* Sr3Ca2Sb3 in P63/mcm: r2SCAN+rVV10 number of electrons outside the atoms per formula unit 0.35
* CuInSnSe4 in I-4: r2SCAN+rVV10 copper 3d occupation number per atom 9.8, barycentre of the filled part of the Cu 3d band referenced to the valence band edge Ev -1.58 eV, indium 5s occupation number per atom 1.0, barycentre of the filled part of the In 5s band referenced to the valence band edge Ev -6.46 eV, indium 5p occupation number per atom 1.6, tin 5s occupation number per atom 1.3